First-principles data

Cu2K2O6Te (space group C2/m, No. 12) was studied in HSE06, where its sizes of the largest moments within atomic spheres (Cu) equals 0.74 μB and its sizes of the largest moments within atomic spheres (O) equals 0.11 μB.